PrSc(BO3)2 [R-3] by HSE (remark: 4f levels left out) → theoretical Eg^dir 6.42 eV
CrFe2Ir [I-4m2] by r²SCAN → relative change in magnetic moment per unit volumetric strain, (dM/M)/(dV/V) 1.05, modulus of hydrostatic compression 177 GPa
La3Cu2Si3 [Cmcm] by r²SCAN → elastic stiffness constant C11 118 GPa, elastic stiffness constant C12 59.3 GPa, elastic stiffness constant C13 49.0 GPa, elastic stiffness constant C22 126 GPa, elastic stiffness constant C23 41.7 GPa, elastic stiffness constant C33 125 GPa
Ni2ZnSi [Fm-3m] by r²SCAN → mean atoms-in-molecules (AIM) basin volume for Ni 11.2 Å3, mean atoms-in-molecules (AIM) basin volume for Zn 9.9 Å3, mean atoms-in-molecules (AIM) basin volume for Si 12.1 Å3